AgCu5 (P-62m) was studied in PBEsol+D3(BJ), where its density of electronic states g(E) within roughly 0.2 eV on either side of the Fermi level equals 0.306 states/eV per atom.